Computed values

* hexagonal ZrWAlC [P-6m2], neutral C vacancy (V_C), 32-atom supercell: r2SCAN meta-GGA DOS near EF (about ±0.4 eV) 0.539 states/eV per atom
* tetragonal ordered PbSi1.5Ge2.5 [I-4m2], substitutional P impurity at the Ge site (P_Ge) (site 1 of 3), x_P = 20%: GGA-PBE DOS near EF (about ±0.4 eV) 0.267 states/eV per atom
* tetragonal WGeSi [I4mm], substitutional Zn impurity at the Ge site (Zn_Ge), 1/9 substitution: GGA-PBE DOS near EF (about ±0.4 eV) 0.254 states/eV per atom
* awaruite (FeNi3): r2SCAN meta-GGA DOS near EF (about ±0.4 eV) 0.543 states/eV per atom, spin polarization near EF -53.75 %, highest spin magnetic moment among all atomic sites 3.303 μ_B; vs measured: ordered moment = 2.99 μB (Cu3Au type, for Fe, ordered state)
* trigonal EuInCdSb2 [P3m1]: LDA (VWN) DOS near EF (about ±0.4 eV) 1.017 states/eV per atom, spin polarization near EF 73.03 %, highest spin magnetic moment among all atomic sites 6.780 μ_B
* alpha′-Ag3In, substitutional Pb impurity at the Ag site (Pb_Ag), 1/24 substitution: GGA-PBE DOS near EF (about ±0.4 eV) 0.306 states/eV per atom
* L12 ScAl3: GGA-PBEsol DOS near EF (about ±0.4 eV) 0.324 states/eV per atom
* TiMoS2Se2 [P-6m2], Br substituting for S, 1 in 8: optB88-vdW DOS near EF (about ±0.4 eV) 0.381 states/eV per atom
* rhombohedral InGaSbAs [R3m], substitutional Cd impurity at the In site (Cd_In), 1/7 substitution: DFT-LDA (remark: doubtful) DOS near EF (about ±0.4 eV) 0.154 states/eV per atom
* Ge2SbGaTe5 [P3m1], Cd substituting for Ga, 1 in 4: DFT-LDA DOS near EF (about ±0.4 eV) 0.340 states/eV per atom
* tetragonal CoNiSi4 [P4/mmm], substitutional Cu impurity at the Ni site (Cu_Ni), 1/4 substitution: r2SCAN meta-GGA DOS near EF (about ±0.4 eV) 0.160 states/eV per atom
* 1T-PtTe2, substitutional As impurity at the Te site (As_Te), 1/18 substitution: GGA-PBEsol DOS near EF (about ±0.4 eV) 0.345 states/eV per atom